Simulation summary

At the TASK level, a Re-on-Si substitution (Re_Si) in O2Si (P6322) (25% Re-doped) (remark: doubtful: differences from other cells or methods may come from unequal k-meshes, smearings or other settings) shows a maximum local spin moment of 0.852 μB.
According to PBEsol+U, Cs2PuCl6 (P-3m1) has a maximum local spin moment of 4.010 μB.